DFT results

TiSi2 in Fddd, with a the shortest axis and c the longest; DFT-r2SCAN (remark: not checked against measurements); bulk Sharvin conductance per unit area in the [010] direction at room temperature 0.594 ×10¹⁵ S/m²
α-cristobalite SiO2(101) with 4.9 single silanols per nm², reaction O-HfBr3* + H2O + H2O → O-HfBr2(OH)* + HBr + H2O (co-reactant's ligand exchange; following O-H* + HfBr4 → O-HfBr3* + HBr; the grafted Hf is bonded to one O and one OH of the surface), 1.63 nm² cell; r2SCAN+rVV10 (remark: the saddle covers only part of the step); lower bound on the imaginary mode frequency at the first-order saddle point 28 cm-1
p(2×1)-O/Mo(110) (0.5 ML, threefold hollow), reacted HfCl4 (split into Cl3Hf (on Mo and O) and Cl (on Mo)), coverage = 0.89/nm2; r2SCAN on r2SCAN+rVV10 geometries (remark: other products may be lower); electron work function (EWF) with adsorbate 5.13 eV
IGZO in P2/m, monoclinic, N<sub>O</sub>-V<sub>O</sub>, ordered cation arrangement, most stable geometry at each charge q; DD-r2SCAN (remark: the pair may not be bound; its two charges lie on unlike sites or axes; not checked against measurements); (2+/1+) level relative to the valence band maximum 1.63 eV; pressure coefficient of the (+2/+1) charge transition level with respect to the valence band edge -21 meV/GPa; ∂(E<sub>CBM</sub> − ε(+2/+1))/∂P 44 meV/GPa
a-In–Ga–Zn–O with cation ratio In:Ga:Zn = 1:1:4, O atom (bonded to 1 Ga and 3 Zn at 1.85 to 2.10 Å) (the higher in coupling of 2 such), defect-free, melt-quenched sample 1; LAK on r2SCAN geometries (remark: such values missed their lab check; a learned potential made the glass); oxygen-17 quadrupolar coupling C_Q 2.24 MHz
Tl<sub>5</sub>Y<sub>3</sub> in Cmcm, orthorhombic, crystal structure from r2SCAN, cell edges b, a, c in order of increasing length; DFT-r2SCAN; ballistic conductance per unit area across the (001) plane 0.325 ×10¹⁵ S/m²; ballistic conductance per unit area across the (100) plane 0.333 ×10¹⁵ S/m²; ballistic conductance per unit area across the (010) plane 0.299 ×10¹⁵ S/m²; ballistic conductance per unit area across the (110) plane 0.316 ×10¹⁵ S/m²; ballistic conductance per unit area across the (101) plane 0.315 ×10¹⁵ S/m²; ballistic conductance per unit area across the (011) plane 0.317 ×10¹⁵ S/m²
gaseous HfH4, name: hafnium tetrahydride; ωB97M-V//ωB97X-D3(BJ); change in cation energy upon geometry optimization from the neutral structure (cation rearranges) -2.11 eV; E(anion//anion) − E(anion//neutral) -0.10 eV
reaction Rh(Me-amd)(CO)2* → Rh(CH3NC(CH3)NCH2)(CO)2* + H* on Rh(111), Me-amd: N,N'-dimethylacetamidinate; r2SCAN+rVV10//rev-vdW-DF2 (remark: the same calculation in rev-vdW-DF2 missed its lab check; the slab's lower magnetic state isn't used); activation energy from the adsorbed reactant 0.82 eV; saddle-point energy with respect to the gaseous reactant -3.40 eV
Cl substituting for Ti at the coincidence interface of C54 TiSi2(001) with Ti-terminated TiN(111), one solute per 1.38 nm² of interface, 7:19 surface-cell match, rotation angle 4.2°, TiN under -3.1% and -3.6% in-plane strain, a shortest, c longest; DFT-r2SCAN (remark: not checked against measurements; an idealized interface, with no sites tried inside the TiN; the host has moments that may be an artifact; the interface was relaxed in a higher electronic state; the conductor would break within itself first); energy of segregation to the TiN free surface created by fracture, from a substitutional site in bulk TiSi<sub>2</sub> (negative if exothermic) -7.83 eV
amorphous Al2O3 with 7.2 OH per nm², surface O atom (bonded to H and 2 Al; donating an H bond to O; 2.6 Å below the adsorbate-free surface's top heavy atom) beside intact adsorbed HfI4, coverage 0.90 per nm²; PBEsol ΔSCF on r2SCAN+rVV10 geometries (remark: its lab check passed, but had no case like this; one small patch, and a learned potential made the glass; the surface is metastable, as it has a lower form; a bond of the surface opens); O 1s core-electron binding energy (CEBE) from the adsorbate-free substrate's vacuum level on a scale anchored to one measured line 537.60 eV; O 1s relative binding energy (substrate line set to zero) 1.56 eV
diamond cubic silicon in Fd-3m, cubic, Mg<sub>i</sub>, tetrahedral T<sub>d</sub> center with net charge +2; PBEsol at r2SCAN's lattice; mean bond length d_Mg–Si from the defect Mg to its 4 nearest Si atoms (64-atom host supercell, 1×1×1 k-mesh) 2.508 Å
gas-phase ion-pair formation e⁻ + TeH(NMe2) → TeH⁻ + NMe2⁺ + e⁻; ωB97M-V//ωB97X-D3(BJ) (remark: not checked against measurements; a ground state's spin is unsure; the ion is taken intact, though it has a lower isomer); 0 K thermochemical limit for the reaction 8.46 eV
clean Ru(0001), reaction HfI4 → HfI3* + I* at a full inhibitor layer of butanal (bound by butanal → C4H7O* + ½ H2; 3.8 per nm²), less one molecule per cell,, surface cell area 1.57 nm², p = 10 Pa; transition-state theory on rev-vdW-DF2//r2SCAN+rVV10 (remark: not checked against measurements; from a constrained structure, not a true saddle; the inhibitors move aside, over an unknown barrier; with estimated vibrations); base-10 logarithm of the reverse rate coefficient in s⁻¹ at 250 °C 9.9; log10 of the probability of reaction per gas-surface collision at 250 °C 0.0
gaseous Ge(SiCl3)Cl3, name: trichloro(trichlorosilyl)germane; r2SCAN-D4//ωB97X-D3(BJ) (remark: not checked against measurements); IP_ad 9.67 eV; vertical first electron affinity 0.54 eV; AEA 1.96 eV; anion vertical detachment energy 3.64 eV
CHCHCHCHC* dissociation to CCHCHCHC* and H* on NiSi(010) with mixed Ni/Si termination (indexed with b < a < c); r2SCAN+rVV10//rev-vdW-DF2 (remark: the same calculation in rev-vdW-DF2 missed its lab check; the surface itself rearranges); activation energy from the adsorbed reactant 1.44 eV
ZrO<sub>2</sub>:Y (Pca2₁, 6.25% cation-site substitution, 1.56% of O sites vacant for charge balance), (111) film, +1% biaxial strain, one Zr<sub>30</sub>Y<sub>2</sub>O<sub>63</sub> SQS, lowest-barrier unconstrained switching path found, 32 f.u.; HSE06 on r2SCAN+rVV10 geometries (remark: not checked against measurements); energy barrier for polarization reversal 19.2 meV per formula unit